DFT results

1. HgIn4Te3 in P2/c: r2SCAN+rVV10 density 7.40 g/cm³, energy above competing phases 42 meV/atom, cohesive energy 2.65 eV/atom, states at Fermi level 0.31 per eV per atom
2. Sr2PtAs2 in Immm: DFT-r2SCAN density 6.93 g/cm³, energy above competing phases 31 meV/atom, cohesive energy 4.19 eV/atom, states at Fermi level 0.02 per eV per atom
3. MgNiGe in P4/nmm: DFT-PBEsol density 5.57 g/cm³, energy above competing phases 30 meV/atom, states at Fermi level 0.56 per eV per atom
4. SrCuAsF in P4/nmm: r2SCAN+rVV10 density 5.71 g/cm³, energy above competing phases 12 meV/atom, cohesive energy 4.48 eV/atom, states at Fermi level 0.35 per eV per atom